Simulation summary

When the band of the S-O stretch of O bonded to S (one mode per cell) at the reacting site after the step OH* + MeSO3H → O3SMe* + H2O on hydroxylated m-HfO₂(1̄11) with 2.3 terminal and 2.3 bridging OH groups per nm² (lateral cell size 1.3 nm²) is calculated with DFT (PBEsol) (remark: the product may have lower forms), the avg. bond length (stretching bonds) is 1.457 angstrom. We ran r²SCAN+rVV10 on the band of the Si-O stretch of OH bonded to Si (mixed with the bend of OH bonded to Si; motion of the slab's own bonds; the higher in wavenumber of 2 such; 2 modes per cell) at the reacting site after the step O-H* + SiMe3(OMe) → O-SiMe2(OMe)* + CH4 on (101)-oriented alpha-cristobalite SiO₂ with 4.9 Q3 Si-OH surface sites per nm² (lateral cell size 1.6 nm²) (remark: the product may have lower forms) and found that its avg. bond length (stretching bonds) is 1.618 angstrom, its axial component of the bond's Cartesian interatomic force constant is 28.3 eV/Å² and its fraction of the band's vibrational character from the assigned motion is 57 %.